Crystal, Case, Method, Remark, Forward barrier height [eV], Activation energy of the reverse reaction [eV], Energy of reaction (final minus initial state) [eV]
normal Si-O bond in the near-interface region of SiO2 on Si-strained Si0.75Ge0.25(001), "0.8 Å into the amorphous SiO2 from interface 1, total charge 0, reaction: Si-O + NH3 → Si-NH2 + H-O", HISS, one path at one site in one model; the bonds that change differ from those named; may include a change elsewhere in the stack; not checked against measurements, 2.60, 0.45, 2.14